Compound & Symmetry & System & Functional & Remark & Energy of formation [eV/atom] \\
\hline
LaPdGe2 & Cmcm & - & r2SCAN & - & -0.9 \\
TiTaMo4 & F-43m & - & r2SCAN & - & 0.0 \\
delafossite copper aluminum oxide & R-3m & - & MACE-MPA-0+D3(BJ) (machine-learned potential) & - & -2.2 \\
Al1 Bi1 Cs1 H1 & P3m1 & - & PBEsol & - & -0.3 \\
Rb2TeSeS4 & P1 & - & LDA & doubtful: it includes the strain energy of another functional's geometry & -0.6 \\
Cr2 Se4 Ti1 & C2/m & - & PBEsol & - & -0.7 \\
Br1 Ce1 Cs1 I5 K1 & Cm & 1/1 SL & r2SCAN & - & -1.8 \\
Co1 La1 Ni1 & Imma & - & PBEsol & - & -0.2 \\
Mn1 Nb2 Zr1 & P4/mmm & - & RPA@r2SCAN & - & 0.0 \\
C2 Cr1 Mo1 Ta1 V1 & Pm & 2/2 SL & PBEsol & - & -0.4 \\
LaZr2Si & Cmcm & - & PBEsol & - & -0.4 \\
Cd2MgSe2Te & Imm2 & - & PET-MAD-S 1.6 (machine-learned potential) & - & -0.9 \\